* La₂Ru₂Ag (I4/mmm): PBE enthalpy of formation 0.09 eV atom⁻¹
* Lu₂CuAgPb₂ (011̄2) surface (P3m1): RPBE C adsorption energy (RPBE) 2.35 eV
* Cu₄TeI₂ (P3̄m1): HSE06+D3 calculated direct band gap 1.60 eV, mass density 6.77 g/cm³, energy relative to competing phases 50 meV/atom
* ScZrPo₂Te₂ (001) surface (P2/m): r2SCAN+rVV10 surface energy γ 0.19 J m-2
* calcium indium sulfide (CaIn₂S₄) (P3̄m1): HSE06 calculated direct band gap 1.58 eV [experimental value: CaIn2S4 (Fd-3m): optical gap 2.03 eV (powder, direct, hydrothermal microspheres, UV-Vis DRS Tauc plot)]
* YBi₃O₄Cl₄ (Pmm2): HSE06 calculated direct band gap 3.80 eV
* antimony phosphate (SbPO₄) (P2₁/m): r2SCAN mean atomic volume 14.0 Å³ per atom
* MgPt₂Si (P6₃/mmc): r2SCAN mean atomic volume 15.9 Å³ per atom
* WSe₂:Ta ([Ta] = 10^19.3 cm⁻³, growth temperature 650 °C, anion share 0.6): HSE06 defect energies with mass action log10 of the free hole concentration p in cm⁻³ 18.35, base-10 logarithm of the equilibrium solubility in cm⁻³ 20.59, supersaturation in energy terms -0.593 eV
* Ca6InAsO2 (Fm-3m), (110) surface, another cut: r2SCAN surface energy γ 1.22 J m-2
* BaSi (I41/amd): PBE mass density 4.28 g/cm³, energy relative to competing phases 78 meV/atom, cohesive energy (E_coh) 3.59 eV atom⁻¹, Fermi-level density of states 0.32 per eV per atom [experimental value: BaSi (Cmcm): density 4.433 g/cm³ (X-ray)]
* Ti₂CuCd (P4mm): PBEsol net magnetization 0.00 Bohr magnetons per atom
* ZrAsS (001) surface (P4/nmm): r2SCAN+rVV10 workfunction 4.46 eV
* H-form Cd-substituted ATS-type AlPO₄: PBE-D3 binding energy of NH₃ 122 kJ/mol, binding energy of H₂O 63.4 kJ/mol, binding energy of PH₃ 64.3 kJ/mol, limiting pore aperture 5.7 angstrom
* ThCuZnGe₂ (I4̄m2): r2SCAN net magnetization 0.00 Bohr magnetons per atom
* LaBiO₂Te (I4mm): HSE06 calculated direct band gap 1.85 eV